DFT results

- V_Si near the interface of a pseudomorphic Si0.5Ge0.5 epilayer on Si(001), 0.7 Å into Si from interface 1, site bonded to 1 Ge and 3 Si: TASK (remark: one site in one model; one charge is only metastable; a nearby site is lower; a lower state of another sort isn't counted; the same calculation in HSE06 missed its lab check) (+1/0) charge transition level above the VBM of Si0.5Ge0.5 -0.44 eV
- near-interface Si dangling bond with three O back-bonds at SiO2/Si-strained Si0.5Ge0.5(001), at a depth of 3.2 Å in amorphous SiO2 from interface 2: HISS (remark: one site in one model; one charge is only metastable; the same calculation in HSE06 missed its lab check) (+1/0) charge transition level above the VBM of Si0.5Ge0.5 -0.28 eV, (0/-1) charge transition level above the VBM of Si0.5Ge0.5 1.35 eV
- interstitial H near the interface of HfO2/SiO2 on Si0.5Ge0.5(001) strained to Si, 0.3 Å into the Si0.5Ge0.5 from interface 1, the upper (001) face of Si0.5Ge0.5 against SiO2, bonded to 1 Ge + 1 Si at charge +1, bonded to 1 Si at charge -1: HSE06 (remark: one site in one model; a metastable level; a lower state of another sort isn't counted; this method missed its lab check) (0/-1) charge transition level above the VBM of Si0.5Ge0.5 0.21 eV, CTL (0/-1) depth below the Si0.5Ge0.5 CBM 0.53 eV, Et − Ev (0/-1), a-SiO2 4.70 eV, Ec − E(0/-1), amorphous SiO2 2.77 eV, Et − Ev (0/-1), a-HfO2 3.92 eV, Ec − E(0/-1), amorphous HfO2 1.64 eV